a-InGaZnO4 model prepared by cooling at 270 K/ps, In atom (bonded to 5 O; 3.04 Å from the defect) at an O vacancy (charge 0; the missing O was bonded to 1 In, 1 Ga and 1 Zn; nearest metals Ga at 1.6 Å, In at 2.4 Å, Zn at 2.5 Å, Zn at 2.8 Å and In at 3.0 Å) | DFT-r2SCAN (remark: not checked against measurements; a learned potential made the glass; it may ionize in a larger cell; with the core hole its sign may differ) | initial-state chemical shift of the In 1s binding energy from its mean in the defect-free film: 0.08 eV | In 1s binding energy shift in the initial-state approximation, relative to the same atom without the defect: 0.10 eV